BaCo2GeO6 (space group C2/m) by r²SCAN+U => average volume per atom 13.0 Å³/atom
Mn2RhGe (space group P4/mmm) by r2SCAN => average volume per atom 14.1 Å³/atom